{"formula": "MgIn", "sg": "C2/m", "xc": "HSE06", "calculated electronic band gap [eV]": 0.00}
{"formula": "NiAgPt5 intermetallic", "sg": "No. 160", "xc": "SOGGA", "magnetic moment per atom [μB per atom]": 0.17}